First-principles data

- Cu2InScO4 in P-3m1, neutral In-on-Cu antisite, 32-atom cell, from the pure elements: PBEsol E_f 0.4 eV
- cubic SrEuTi₂O₆ in No. 225: SCAN electronic DOS in a window of about ±0.4 eV centered on the Fermi energy 0.543 states/eV per atom, spin polarization near EF 68.96 %, largest on-site spin moment 6.521 μ_B